Calculated properties

orthorhombic SnZnTa₂ (Pmmm), under biaxial strain of +1.6% in the (001) plane
functional: GGA-PBE
largest Ta–ligand distance in the first coordination shell: 3.031 Å
strain perpendicular to the (001) plane: -0.833 %

TiTaAl4 (Amm2)
functional: GGA-PBE
largest Ta–ligand distance in the first coordination shell: 3.042 Å

orthorhombic Al₉NbTa₂ (Fmmm), -0.8% [001] uniaxial strain
functional: GGA-PBE
largest Ta–ligand distance in the first coordination shell: 2.886 Å
strain averaged over the two transverse directions: 0.108 %

monoclinic tantalum ditelluride (C2/m), +1% [100] uniaxial strain
functional: PBE+D3(BJ)
largest Ta–ligand distance in the first coordination shell: 2.893 Å
strain averaged over the two transverse directions: -0.206 %

orthorhombic TaCuS₃ (Pnma), under biaxial strain of -1% in the (001) plane
functional: GGA-PBEsol
largest Ta–ligand distance in the first coordination shell: 2.745 Å
strain perpendicular to the (001) plane: 0.857 %

orthorhombic Nb₂TaC₃ (Immm), under biaxial strain of -2% in the (001) plane
functional: DFT-LDA
largest Ta–ligand distance in the first coordination shell: 2.188 Å
strain perpendicular to the (001) plane: 1.357 %

orthorhombic Ru₄Nb₂TaTi (Amm2), pressurized to 2 GPa
functional: r²SCAN
largest Ta–ligand distance in the first coordination shell: 3.292 Å
(V − V0)/V0: -0.792 %

monoclinic Nb₃TaSi₃Ge (Pm), -1.2% [001] uniaxial strain
functional: r²SCAN
largest Ta–ligand distance in the first coordination shell: 2.771 Å
strain averaged over the two transverse directions: 0.469 %